Computed values

Within r2SCAN, the Ti 2p core level of eta-Ti3Cu3O (reference: titanium, in space group 194) is found to have a BE relative to EF of 454.09 eV, a XPS chemical shift of 0.29 eV, an initial-state component of the XPS chemical shift of 0.38 eV and a screening contribution to the core-level shift of -0.09 eV.
The Ga 2p core level of B2 CoGa (space group Pm-3m, cubic) (reference: gallium, in space group 64) was studied in r2SCAN, where its BE relative to EF equals 1116.26 eV, its XPS chemical shift equals -0.14 eV, its initial-state component of the XPS chemical shift equals -0.29 eV and its screening contribution to the core-level shift equals 0.15 eV.
Within r2SCAN, the Ti 2p core level of TiIr (space group P4/mmm) (reference: titanium, in space group 194) is found to have a BE relative to EF of 454.33 eV, a XPS chemical shift of 0.53 eV, an initial-state component of the XPS chemical shift of 0.58 eV and a screening contribution to the core-level shift of -0.05 eV.
The Ti 2p core level of Ti3AlC (space group Pm-3m, cubic) (reference: titanium, in space group 194) was studied in r2SCAN, where its BE relative to EF equals 453.97 eV, its XPS chemical shift equals 0.17 eV, its initial-state component of the XPS chemical shift equals 0.13 eV and its screening contribution to the core-level shift equals 0.04 eV.
Within r2SCAN, the Rh 3d core level of CaRh2Ga3 (space group Cmcm) (reference: rhodium, in space group 225) is found to have a BE relative to EF of 306.98 eV, a XPS chemical shift of -0.22 eV, an initial-state component of the XPS chemical shift of -0.58 eV and a screening contribution to the core-level shift of 0.36 eV.
Within r2SCAN, the Pd 3d core level of alpha-NbPd3 (reference: palladium, in space group 225) is found to have a BE relative to EF of 336.44 eV, a XPS chemical shift of 1.36 eV, an initial-state component of the XPS chemical shift of 0.87 eV and a screening contribution to the core-level shift of 0.49 eV.
Within HSE06, the S 2p3/2 core level of CuV2S4 (space group Fd-3m, cubic) is found to have a BE relative to EF of 159.97 eV.
Within r2SCAN, the Ge 3d core level of Zr3Ge (space group P4_2/n, tetragonal) (reference: germanium, in space group 227) is found to have a BE relative to EF of 27.97 eV, a XPS chemical shift of -1.39 eV, an initial-state component of the XPS chemical shift of -1.19 eV and a screening contribution to the core-level shift of -0.21 eV.
The Zn 2p core level of ScPtZn (space group Cmcm, orthorhombic) (reference: zinc, in space group 194) was studied in r2SCAN, where its BE relative to EF equals 1021.38 eV, its XPS chemical shift equals -0.42 eV, its initial-state component of the XPS chemical shift equals -0.40 eV and its screening contribution to the core-level shift equals -0.02 eV.
The Ti 2p core level of TiGeSi (space group C2/c, monoclinic) (reference: titanium, in space group 194) was studied in r2SCAN, where its BE relative to EF equals 453.64 eV, its XPS chemical shift equals -0.16 eV, its initial-state component of the XPS chemical shift equals -0.28 eV and its screening contribution to the core-level shift equals 0.11 eV.
The V 2p core level of D022 VAl3 (space group I4/mmm) (reference: vanadium, in space group 229) was studied in r2SCAN, where its BE relative to EF equals 512.47 eV, its XPS chemical shift equals 0.37 eV, its initial-state component of the XPS chemical shift equals 0.29 eV and its screening contribution to the core-level shift equals 0.08 eV.
Within r2SCAN, the Si 2p core level of B20 CoSi (space group P213) (reference: silicon, in space group 227) is found to have a BE relative to EF of 99.68 eV, a XPS chemical shift of 0.89 eV, an initial-state component of the XPS chemical shift of 0.94 eV and a screening contribution to the core-level shift of -0.05 eV.
Within r2SCAN, the Ni 2p core level of CoNiSi4 (space group P4/mmm, tetragonal) (reference: NiAl, in space group 221) is found to have a BE relative to EF of 854.21 eV, a XPS chemical shift of 1.41 eV, an initial-state component of the XPS chemical shift of 1.16 eV and a screening contribution to the core-level shift of 0.25 eV.